First-principles data

Within HSE06, MgLaRhSi2 [I-4m2] is found to have a calculated VBM–CBM gap of 0.00 eV.
MoPt4 [I4/m] ((001) biaxial strain, ε = -0.5%) was studied in HSE06, where its calculated VBM–CBM gap equals 0.00 eV.
Bi3SbS4O4 [Amm2] was studied in SOGGA, where its calculated VBM–CBM gap equals 0.00 eV.
TiPtHg [P4/nmm] (+3.6% [100]/[001] shear strain) was studied in LDA, where its calculated VBM–CBM gap equals 0.00 eV.